When ordered Ba0.5Sr0.5Zn2 (space group P6/mmm) is calculated with DFT (PBEsol), the wavenumber of the lowest-lying optical phonon at the Brillouin zone centre (negative if imaginary) is 62.02 cm⁻¹, the basal-plane ρ_e-ph at 300 K is 37.08 micro-ohm cm, the 300 K lattice-scattering resistivity along c is 82.04 micro-ohm cm, the electron-phonon interaction constant lambda is 0.891 and the electronic MFP λ_e (T = 300 K) is 3.709 nm. We ran hybrid DFT (HSE06) on Ca2PdAu (space group Fm-3m) (+1% biaxial strain in the (110) plane) and found that its wavenumber of the lowest-lying optical phonon at the Brillouin zone centre (negative if imaginary) is 42.07 cm⁻¹. When ordered In0.125Ga0.375Al0.5As (space group R3m) (on the lattice of InGa3Al4P8) is calculated with DFT (r2SCAN), the wavenumber of the lowest-lying optical phonon at the Brillouin zone centre (negative if imaginary) is 27.30 cm⁻¹. When CsGaS2-mC16 (space group C2/c) is calculated with DFT (PBEsol), the wavenumber of the lowest-lying optical phonon at the Brillouin zone centre (negative if imaginary) is 30.35 cm⁻¹, the mean high-frequency relative permittivity is 3.945 and the static refractive index n(0) averaged over directions is 1.986. We ran DFT (r2SCAN) on Ge4SiC3 (space group P3m1) and found that its wavenumber of the lowest-lying optical phonon at the Brillouin zone centre (negative if imaginary) is 50.69 cm⁻¹. When Ga2NSb (space group Pmc21) (-2.4% uniaxial strain along [100]) is calculated with PET-OMat-S (machine-learned potential), the wavenumber of the lowest-lying optical phonon at the Brillouin zone centre (negative if imaginary) is 54.06 cm⁻¹. When Sn3Ge6Si (space group R3m) is calculated with DFT (r2SCAN), the wavenumber of the lowest-lying optical phonon at the Brillouin zone centre (negative if imaginary) is 36.10 cm⁻¹. We ran MACE-MPA-0 (machine-learned potential) on In2CoSn (space group P63/mmc) and found that its wavenumber of the lowest-lying optical phonon at the Brillouin zone centre (negative if imaginary) is 38.25 cm⁻¹. We ran DFT (PBEsol) on BaLaZn2Sn2 (space group P-3m1) and found that its wavenumber of the lowest-lying optical phonon at the Brillouin zone centre (negative if imaginary) is 64.56 cm⁻¹, its basal-plane ρ_e-ph at 300 K is 66.79 micro-ohm cm, its 300 K lattice-scattering resistivity along c is 914.4 micro-ohm cm, its electron-phonon interaction constant lambda is 0.423 and its electronic MFP λ_e (T = 300 K) is 3.717 nm. We ran EAM (force field) on MgZr2Au3 (space group P4/mmm) (remark: doubtful: it relaxed to a cell whose proportions differ from the given one's by over 8%) and found that its wavenumber of the lowest-lying optical phonon at the Brillouin zone centre (negative if imaginary) is 43.19 cm⁻¹. When GaAl2P3 (space group Immm) (on the lattice of GaAl2As3) is calculated with DFT (PBEsol), the wavenumber of the lowest-lying optical phonon at the Brillouin zone centre (negative if imaginary) is 35.70 cm⁻¹. When RaSr2Se3 (space group P-3m1) is calculated with r²SCAN+D3(BJ)-ATM, the wavenumber of the lowest-lying optical phonon at the Brillouin zone centre (negative if imaginary) is 59.72 cm⁻¹, the mean high-frequency relative permittivity is 4.741, the static refractive index n(0) averaged over directions is 2.177 and the birefringence (n_e − n_o) is 0.014. When Hg3PI3 (space group Pm) is calculated with DFT (PBEsol), the wavenumber of the lowest-lying optical phonon at the Brillouin zone centre (negative if imaginary) is 18.08 cm⁻¹. When HgSn2ZnTe4 (space group C2/m) is calculated with DFT (PBEsol), the wavenumber of the lowest-lying optical phonon at the Brillouin zone centre (negative if imaginary) is 45.82 cm⁻¹. We ran SevenNet-0 (machine-learned potential) on ZrSi2C3 (space group Imm2) and found that its wavenumber of the lowest-lying optical phonon at the Brillouin zone centre (negative if imaginary) is 163.0 cm⁻¹. We ran rVV10 on TeBr3 (space group Cm) and found that its wavenumber of the lowest-lying optical phonon at the Brillouin zone centre (negative if imaginary) is 32.14 cm⁻¹. We ran DFT (PBEsol) on ordered In0.5Al0.5As0.25Sb0.75 (space group P-4m2) and found that its wavenumber of the lowest-lying optical phonon at the Brillouin zone centre (negative if imaginary) is 42.76 cm⁻¹. We ran DFT (r2SCAN) on GeSi5 (space group P3m1) (at 0.5 GPa) and found that its wavenumber of the lowest-lying optical phonon at the Brillouin zone centre (negative if imaginary) is 90.50 cm⁻¹, its mean κ_lat (T = 300 K) is 73.91 W/(m·K), its lattice thermal conductivity perpendicular to the c axis at 300 K is 83.48 W/(m·K), its lattice thermal conductivity parallel to c (300 K) is 54.77 W/(m·K) and its isotopically pure lattice thermal conductivity κ_pure at 300 K, averaged over x, y and z is 83.88 W/(m·K). When ordered In0.5Al0.5P0.25As0.75 (space group P-4m2) (-1% biaxial strain in the (110) plane) is calculated with DFT (PBEsol), the wavenumber of the lowest-lying optical phonon at the Brillouin zone centre (negative if imaginary) is 54.50 cm⁻¹. When CsKSe (space group P4/nmm) is calculated with PET-OMAD-S (machine-learned potential), the wavenumber of the lowest-lying optical phonon at the Brillouin zone centre (negative if imaginary) is 40.54 cm⁻¹. We ran PET-OMAD-S (machine-learned potential) on K3Sr3P2Sb (space group P-62m) and found that its wavenumber of the lowest-lying optical phonon at the Brillouin zone centre (negative if imaginary) is -59.01 cm⁻¹. When GdTeCl (space group P4/nmm) is calculated with DFT (r2SCAN), the wavenumber of the lowest-lying optical phonon at the Brillouin zone centre (negative if imaginary) is 62.54 cm⁻¹. When MgCu2SiS3Se (space group Cm) is calculated with DFT (r2SCAN), the wavenumber of the lowest-lying optical phonon at the Brillouin zone centre (negative if imaginary) is 76.51 cm⁻¹. We ran SevenNet-l3i5 (machine-learned potential) on Y3RuZn2 (space group P4/mmm) and found that its wavenumber of the lowest-lying optical phonon at the Brillouin zone centre (negative if imaginary) is 63.44 cm⁻¹.